We ran DFT (PBE) on SrPbZrTiO6 (No. 25) (-1.5% uniaxial strain along [001]) and found that its calculated lowest direct bandgap is 2.755 eV.